DFT results

The (001) surface of PtAu8 (space group I4/mmm) (6.1 Å film) was studied in MACE-MPA-0 (machine-learned potential), where its γ_surf equals 0.98 J/m².
Within DFT (PBEsol), the (112̄0) face of FeCo₄Ni₂ (space group R3m) (4.9 Å thin film) is found to have a density of states N(E) averaged over approximately EF ± 0.2 eV of 1.259 states/eV per atom, a degree of spin polarisation around EF of -71.77 % and a highest spin magnetic moment among all atomic sites of 2.931 Bohr magnetons.
Within HSE06 hybrid DFT, a neutral C vacancy (site 2 of 3) in Ti₄VAl₂C₃ (space group R3m) (40-atom cell, chemical potentials of the pure elements) (remark: doubtful: it includes the strain energy of another functional's geometry) is found to have an E_f of 2.58 eV.
Within r2SCAN meta-GGA, a neutral Fe vacancy in Ru₂FeAl (space group P4/mmm) (periodic cell with 32 atoms) is found to have a mean outward NN displacement Δr around the defect of -0.004 angstrom and a maximum host-atom displacement Δr_max of 0.044 angstrom.
Within HISS, Ba3IrO7 (space group P4/mbm) is found to have a net magnetic moment μ of 0.27 μB per atom.
Within r2SCAN+rVV10, the (010) surface of TaNiP (space group Pnma) (5.3 Å film) is found to have a work function φ of 4.64 eV.
Within r2SCAN meta-GGA, a (110) slab of Zr₃Fe₂Cu (~9 Å thick, outermost Cu replaced by Au) is found to have a calculated band gap of 0.00 eV.
Within optB88-vdW, a substitutional Te impurity at the Se site in Pt₃Bi₂Se₂ (space group I2₁3) (site fraction 1/8) is found to have a density of states N(E) averaged over approximately EF ± 0.4 eV of 0.279 states/eV per atom.
The (1 1 0) face of ScTiIrNi (space group F4̄3m) (8.8 Å thin film) was studied in rev-vdW-DF2, where its work function φ equals 4.03 eV.
The (1 1 0) face of TaFeRhZn (space group F4̄3m) (8.5 Å thin film) was studied in r2SCAN meta-GGA, where its density of states N(E) averaged over approximately EF ± 0.2 eV equals 0.654 states/eV per atom, its degree of spin polarisation around EF equals -13.00 % and its highest spin magnetic moment among all atomic sites equals 2.556 Bohr magnetons.
Al₂S₃ (space group I4₁md) was studied in SevenNet-0 (machine-learned potential), where its mean atomic volume equals 24.8 Å³ per atom.
Within DFT (PBEsol), Cd₃HgS₃Se (space group Cm) (remark: without LO-TO splitting) is found to have a highest phonon wavenumber at q = 0 (without LO–TO splitting) of 286 cm-1.